HfO2 in Pca21, Sc on Hf's site next to a vacancy of O, charge +2, spin 1/2, on the O site with 3 Hf at a mean 2.10 Å, about C1 symmetry, nucleus: O with 2 Hf at 2.06 to 2.18 Å and 1 Sc at 2.09 Å, 2.73 Å from the atom with the most spin by DD-PBE0 on HSE06 geometries (remark: the electron may be partly the host's own) -> isotropic ¹⁷O hyperfine coupling a -3.70 MHz, axial ¹⁷O hyperfine coupling b (A∥ = a + 2b) -4.36 MHz, net spin on the atom (in its Voronoi cell) 0.023 electrons
amorphous Ga-Zn oxide (Ga:Zn = 1:5), Zn atom (neighbours O at 1.90, 1.92, 1.92 and 2.03 Å; nearest metal Zn at 2.88 Å; 2.3 Å from the defect) at interstitial H (charge +1; as a hydroxyl; nearest metals Zn at 2.3 Å, Zn at 2.3 Å, Zn at 2.4 Å, Zn at 2.6 Å and Zn at 2.9 Å) by HSE06 on r²SCAN geometries (remark: such values missed their lab check; a learned potential made the glass) -> quadrupole coupling C_Q of ⁶⁷Zn 23.1 MHz, field-gradient asymmetry η 0.54
bare (110) surface of rutile SnO2, band of the Sn-Cl stretch of Cl bonded to Sn (one mode per cell) at the reacting site after the step MoO2Cl2 → MoO2Cl* + Cl*, in-plane cell area of 1.3 nm² by DFT (PBEsol) (remark: such values missed their lab check in r2SCAN+rVV10; the product may have lower forms; less sure, as it couples to atoms that were held) -> harmonic wavenumber 343 cm-1
rutile TiO2 in P42/mnm, Hg on Ti's site, charge -1, spin 1/2, about Ci symmetry, nucleus: Hg with 6 O at 2.11 to 2.31 Å, part of the defect and with the most spin by hybrid DFT (HSE06) (remark: this charge is never the stable one; the isotropic part lacks core polarization) -> principal ¹⁹⁹Hg hyperfine value (smallest in size) -1217 MHz, principal ¹⁹⁹Hg hyperfine value (middle in size) -1476 MHz, principal ¹⁹⁹Hg hyperfine value (largest in size) -1753 MHz
transition state in the aqueous oxidation of the Ge-H bond of GeH3-H by peracetic acid with HF, 3 further explicit waters, etchant at 1 mol/L, its parts already together, one-step oxidation; at this point: Ge-O forms, H-O forms, Ge-H breaks, O-O breaks and H transfer by ωB97M-V/SMD//B3LYP-D4 (remark: probably too high, as this functional overestimates saddles with a long O-O bond) -> Ge-H Wiberg bond order (bond to the leaving group) 0.65, intrinsic atomic orbital charge on the central Ge 0.48 e, intrinsic atomic orbital charge on the leaving H 0.01 e, Ge-O Wiberg bond order (forming bond) 0.12
clean (110) surface of tungsten, C atom (bonded to 3 H and C; one of 3 alike) of intact adsorbed GaEt3, adsorption density 0.88 nm⁻² by r²SCAN ΔSCF on r²SCAN+rVV10 geometries (remark: not checked against measurements; at best metastable, as a reacted form is lower) -> core-level C 1s binding-energy shift (relative to C bonded to 3 H and C in gaseous GaEt3, after adding the adsorbate-free surface's work function) -0.88 eV, initial-state part of the C 1s shift (relative to C bonded to 3 H and C in gaseous GaEt3, after adding the adsorbate-free surface's work function) 1.27 eV, final-state (screening) part of the C 1s shift (relative to C bonded to 3 H and C in gaseous GaEt3, after adding the adsorbate-free surface's work function) -2.15 eV
ZnO (zinc oxide), N-on-O substitution neighboring a S-on-O substitution (N_O–S_O), charge 0, spin 1/2, about Cs symmetry, nucleus: O with 4 Zn at 1.97 to 1.99 Å, 3.13 Å from the atom with the most spin, mean of 2 alike by DD-PBE0 on HSE06 geometries -> isotropic ¹⁷O hyperfine coupling a -9.21 MHz, axial ¹⁷O hyperfine coupling b (A∥ = a + 2b) -4.96 MHz, quadrupole coupling eQVzz/h of ¹⁷O -0.21 MHz, net spin on the atom (in its Voronoi cell) 0.028 electrons
MgO (magnesium oxide), Al-on-Mg substitution neighboring a B-on-Mg substitution (Al_Mg–B_Mg), charge +2, atom: Al with 6 O at 1.92 to 2.05 Å, part of the defect by DFT (r2SCAN) -> Bader charge of Al (ground state) 2.51 e
Si (silicon), Ge substitutional neighboring a Se substitutional (Ge_Si–Se_Si), net magnetization 0 μB (q = +2), 1 μB (q = +1) by DD-r²SCAN (remark: such values missed their lab check) -> relaxation energy (charge +2, from the geometry of charge +1) 0.03 eV, Huang Rhys factor (charge +2, from the geometry of charge +1) 0.93, effective phonon energy (charge +2, along the +2/+1 configuration coordinate) 32 meV, relaxation energy (charge +1, from the geometry of charge +2) 0.03 eV, Huang Rhys factor (charge +1, from the geometry of charge +2) 0.93, effective phonon energy (charge +1, along the +2/+1 configuration coordinate) 32 meV
polar Pca2₁ phase of HfO2 with 6.25 cat.% Sc and compensating vacancies on 1.56% of O sites, film orientation (001), -2% biaxial strain, single quasi-random Hf30Sc2O63 supercell, lowest unconstrained path located for switching 32 formula units by r²SCAN+rVV10 (remark: not checked against measurements; the path passes a structure below both polar states) -> switching barrier 29.7 meV per formula unit
gas-phase dissociative electron attachment e⁻ + MgCp(SMe) → Mg(SMe)⁻ + Cp by CCSD(T)//ωB97X-D3(BJ) (remark: not checked against measurements) -> thermochemical threshold energy at 0 K 2.22 eV
gas-phase reaction of ReF6 with (CH3)2NNH2 to form Re(CH3N(CH3)NH)F5 by proton transfer and HF elimination by ωB97M-V//ωB97X-D3(BJ) (remark: this method missed its lab check on transition metals' reaction enthalpies; strong spin-orbit coupling is left out) -> reaction enthalpy at 298 K -101.7 kJ/mol, Gibbs energy of reaction at 100 °C and 1 bar -86.9 kJ/mol, Gibbs energy of reaction at 200 °C and 1 bar -83.2 kJ/mol, Gibbs energy of reaction at 300 °C and 1 bar -79.6 kJ/mol, Gibbs energy of reaction at 400 °C and 1 bar -76.3 kJ/mol
gaseous Al(NCO), name: (isocyanato)aluminium by G0W0@ωB97X-D3(BJ)//ωB97X-D3(BJ) (remark: not checked against measurements) -> binding energy of occupied level 2 (counted from the highest, with levels of like energy grouped) 11.3 eV, binding energy of occupied level 3 (counted from the highest, with levels of like energy grouped) 15.8 eV, binding energy of occupied level 4 (counted from the highest, with levels of like energy grouped) 17.0 eV, binding energy of occupied level 5 (counted from the highest, with levels of like energy grouped) 18.2 eV, binding energy of occupied level 6 (counted from the highest, with levels of like energy grouped) 28.6 eV, binding energy of occupied level 7 (counted from the highest, with levels of like energy grouped) 33.8 eV
α-cristobalite SiO2(101) slab terminated by 4.9 single Si–OH groups per nm² of surface, etch step (*CH2)Si(CH3)3 + H2O(g) → *CH3 + Si(CH3)3(OH)(g) (H2O breaking the last Si-C back bond), simulation cell of 1.63 nm² by HSE06-D3(BJ)//r²SCAN+rVV10 with a CCSD(T) cluster correction (remark: not checked against measurements) -> adsorption energy before reaction (negative if bound) -0.62 eV, reaction energy (from the separated reactants to the separated products) -0.69 eV, reaction energy (from the separated reactants to the adsorbed products, before desorption) -1.34 eV, desorption energy of the gaseous product 0.66 eV
NiSi(010) (clean surface, Pnma indexing, b = shortest axis), surface Si atom (bonded to 4 Ni and Si, and to O of the adsorbate; level with the adsorbate-free surface's top heavy atom) beside intact adsorbed tBuOH, adsorption density 0.89 nm⁻² by RPBE ΔSCF on r²SCAN+rVV10 geometries (remark: its lab check passed, but had no case like this; the thin slab distorts; the surface is metastable, as it has a lower form) -> core-level Si 2p3/2 binding energy (from the Fermi level, calibrated to one measured line) 100.11 eV, core-level Si 2p3/2 binding-energy shift (relative to the substrate's own line) 0.43 eV
first transition state in the aqueous cleavage of the B-O bond of B(OH)2-OSi(OH)3 (a cluster model of borosilicate glass) by acid hydrolysis with H3O⁺, 4 further explicit waters, etchant at 1 mol/L, associative path; at this point: B-O forms by B3LYP-D4/C-PCM -> B-O distance (bond to the leaving group) 1.390 Å, magnitude of the imaginary frequency 207 cm-1, B-O distance (forming bond) 2.053 Å, angle between the forming bond and the bond to the leaving group 100 degrees
rutile germanium dioxide in P4_2/mnm, Sc-on-Ge substitution (Sc_Ge), charge 0, spin 1/2, about Cs symmetry, nucleus: Sc with 6 O at 1.96 to 2.16 Å, part of the defect, 2.16 Å from the atom with the most spin by r²SCAN on HSE06 geometries -> net spin on the atom (in its Voronoi cell) -0.009 electrons
AlN (aluminum nitride), Ge-on-Al substitution neighboring a S-on-N substitution (Ge_Al–S_N), charge +1, spin 1/2, about Cs symmetry, nucleus: Al with 4 N at 1.89 to 1.90 Å, 3.33 Å from the atom with the most spin by DD-PBE0 on HSE06 geometries (remark: this charge is never the stable one) -> quadrupole coupling eQVzz/h of ²⁷Al 1.33 MHz, net spin on the atom (in its Voronoi cell) 0.014 electrons
HfS2 (hafnium disulfide) in P-3m1, 1T, uniaxial stress, tensile along [0001], other stress components fully relaxed by r²SCAN+rVV10 -> Young's modulus (at small strain) 37 GPa
the gas-phase dissociation MoCl(NCMe)⁻ (rearranged) → MoCl⁻ + MeCN, NCMe: acetonitrile by ωB97M-V//ωB97X-D3(BJ) (remark: not checked against measurements; the ion may have a lower form; a ground state's spin is unsure) -> dissociation energy at 0 K 1.70 eV
*Ir(CH2CHCH2)3 → *Ir(CH2CHCH2)2(CH2CCH2) + *H on Ir(211) predosed with oxygen to 7.7 atoms nm⁻², in-plane cell area 1.82 nm² by r²SCAN+rVV10//rev-vdW-DF2 (remark: the same calculation in rev-vdW-DF2 missed its lab check on clean surfaces' barriers; it binds differently on the clean surface) -> energy of the transition state less that on the clean surface, both relative to the gas 2.96 eV
reaction Ru(acac)2(CO)2* + O* → Ru(acac)2(CO)* + CO2* on Ru(10-15) precovered with 5.9 O per nm², 1.69 nm² cell, acac: acetylacetonate by r²SCAN+rVV10//rev-vdW-DF2 (remark: the same calculation in rev-vdW-DF2 missed its lab check on clean surfaces' barriers; the layer rearranges into a higher form than its reference, and a lower one may exist; the search may have missed a lower arrangement of the layer; the barrier may be too low, as DFT didn't follow the whole path; DFT didn't follow the whole path) -> activation barrier from the separately adsorbed reactants 1.94 eV
monoclinic ZrO2(-111) hydroxylated to 4.5 bridged OH groups/nm², surface O atom (bonded to 2 Zr, and to Si of the adsorbate; 0.1 Å below the adsorbate-free surface's top heavy atom) beside the adsorbed product of the step O-H* + SiH(NMe2)3 → O-SiH(NMe2)2* + HNMe2, adsorption density 0.75 nm⁻² by r²SCAN ΔSCF on r²SCAN+rVV10 geometries (remark: its lab check passed, but had no case like this; the product may have lower forms) -> core-level O 1s binding energy (from the vacuum level of the adsorbate-free surface, calibrated to one measured line) 535.26 eV, core-level O 1s binding-energy shift (relative to the substrate's own line) 0.60 eV, initial-state part of the O 1s shift (relative to the substrate's own line) -0.03 eV, final-state (screening) part of the O 1s shift (relative to the substrate's own line) 0.63 eV
reaction SiH3Cl* → SiH2Cl* + H* on Si-terminated MnP-type RhSi(011) (axes b < a < c) precovered with 4.4 CH2CHCH2 per nm², in-plane cell area 1.58 nm² by RPBE//rev-vdW-DF2 (remark: the layer rearranges into a higher form than its reference, and a lower one may exist; DFT didn't follow the whole path; it binds differently on the clean surface) -> energy of the transition state less that on the clean surface, both relative to the gas 1.28 eV